Compound, Symmetry, Functional, Calculated band gap with spin-orbit coupling [eV]
Sc8As3Te4Se, "R-3m, rhombohedral", DFT-r2SCAN, 0.00